MoWO6 (Cmm2) / GGA-PBEsol / highest zone-centre vibration of the computed cell 1017 cm⁻¹